Simulation summary

| formula | space group | functional | density of states within about 0.4 eV of the Fermi level [states/eV per atom] | spin polarisation near the Fermi level [%] | largest spin moment on one atom [μB] |
|---|---|---|---|---|---|
| Fe4PdNi7 | P-1 | HSE06 | 0.317 | -36.99 | 3.376 |